Computed values

Task: estimate the r2SCAN result for LaCuAuGe2(100) (I-4m2) (4.3 Å thin film).
Answer: DOS within ~0.2 eV of EF 0.335 states/eV per atom

Task: estimate the r2SCAN result for BaPtNiAl5(010) (Imm2) (14.4 Å thin film).
Answer: DOS within ~0.2 eV of EF 0.379 states/eV per atom

Q: What does LDA give for La4YGa5(101) (P4/mmm) (7.2 Å thin film)?
A: The DOS within ~0.2 eV of EF is 0.881 states/eV per atom.

Task: estimate the LDA result for Y5RuIr4(110) (P4/mmm) (9.6 Å thin film) (remark: doubtful).
Answer: DOS within ~0.2 eV of EF 0.580 states/eV per atom

Task: estimate the PBEsol result for CoGaGe (P4/nmm).
Answer: DOS within ~0.2 eV of EF 0.411 states/eV per atom, spin polarisation in the vicinity of the Fermi level 23.88 % and maximum local spin moment 0.510 μ_B

Q: What does r2SCAN give for a thin (110)-oriented layer of NbPt2 (around 10 angstroms thick, outermost niobium swapped out for titanium)?
A: The DOS within ~0.2 eV of EF is 0.512 states/eV per atom.

Q: What does HSE06 give for Y6Al2O (Fm-3m)?
A: The DOS within ~0.2 eV of EF is 0.726 states/eV per atom.

Task: estimate the PBEsol result for CaLa2Zn(001) (Immm) (12.3 Å thin film).
Answer: DOS within ~0.2 eV of EF 1.454 states/eV per atom

Task: estimate the PBEsol result for Ir4CuGa3 (I4/mmm).
Answer: DOS within ~0.2 eV of EF 0.318 states/eV per atom, polycrystalline shear modulus in the Voigt-Reuss-Hill approximation 99.86 GPa, Young's modulus (Voigt–Reuss–Hill average) 264.8 GPa, elastic stiffness coefficient c11 402.2 GPa, elastic stiffness coefficient c12 156.1 GPa and elastic stiffness coefficient c13 201.8 GPa

Q: What does mBEEF give for a sheet of MoVTe4 (Cm) (3 layers)?
A: The DOS within ~0.2 eV of EF is 0.465 states/eV per atom.

Q: What does TASK give for Ni3Ge2(0001) (R-3m) (18.3 Å thin film)?
A: The DOS within ~0.2 eV of EF is 0.532 states/eV per atom.

Q: What does r2SCAN give for the (010) surface of Nb8Fe (Fmmm) (19.4 Å film)?
A: The DOS within ~0.2 eV of EF is 0.919 states/eV per atom.

Task: estimate the PBEsol result for the (010) surface of Ba3Pd2Ga2 (Immm) (9.8 Å film).
Answer: DOS within ~0.2 eV of EF 0.715 states/eV per atom

Q: What does HSE06 give for Ba4Ag2N(010) (P21/m) (3.8 Å thin film) (remark: doubtful: the cells may differ in a second way, such as a distortion that only some of them made, so their differences needn't come from the stated change)?
A: The DOS within ~0.2 eV of EF is 0.990 states/eV per atom.

Task: estimate the r2SCAN result for Fe2CoNi4(11-20) (R3m) (6.2 Å thin film).
Answer: DOS within ~0.2 eV of EF 0.890 states/eV per atom, spin polarisation in the vicinity of the Fermi level -63.42 % and maximum local spin moment 3.248 μ_B

Task: estimate the PBEsol result for a thin (100)-oriented layer of MnPd2Ga (film thickness ca. 8 Å, Miller indices {110} referred to the underlying tetragonal lattice) (remark: doubtful).
Answer: DOS within ~0.2 eV of EF 0.555 states/eV per atom and spin polarisation in the vicinity of the Fermi level -7.07 %

Q: What does PBEsol give for MgHfIr2(110) (Fm-3m) (8.9 Å thin film) (remark: doubtful)?
A: The DOS within ~0.2 eV of EF is 0.409 states/eV per atom.

Q: What does r2SCAN give for a thin (110)-oriented layer of TiAg2Al (around 8 angstroms thick, outermost titanium swapped out for niobium)?
A: The DOS within ~0.2 eV of EF is 0.794 states/eV per atom.

Q: What does HSE06 give for ScZr2Bi(001) (Cmcm) (6.4 Å thin film)?
A: The DOS within ~0.2 eV of EF is 0.620 states/eV per atom.

Task: estimate the PBEsol result for SrMgIn3(100) (I-4m2) (7.0 Å thin film) (remark: doubtful).
Answer: DOS within ~0.2 eV of EF 0.703 states/eV per atom

Q: What does HSE06 give for Pd3AuSn (C2/c)?
A: The DOS within ~0.2 eV of EF is 0.322 states/eV per atom.

Q: What does HSE06 give for Ag2In2Sn(100) (P4/mbm) (4.1 Å thin film) (remark: doubtful)?
A: The DOS within ~0.2 eV of EF is 0.312 states/eV per atom.

Task: estimate the r2SCAN+rVV10 result for WRh(110) (P4/mmm) (7.7 Å thin film).
Answer: DOS within ~0.2 eV of EF 0.995 states/eV per atom

Task: estimate the HSE06 result for V5Cr4Zn(101) (P4/mmm) (5.7 Å thin film).
Answer: DOS within ~0.2 eV of EF 0.557 states/eV per atom